DFT results

monoclinic HfO2 [P21/c], Ca on Hf's site next to La on Hf's site
functional: DFT-HSE06
remark: the host may rearrange around Ca_Hf–La_Hf(-1); the host may rearrange around Ca_Hf(0)
binding energy (positive if they attract) (Ca_Hf(0) + La_Hf(-1) → Ca_Hf–La_Hf(-1)): 0.84 eV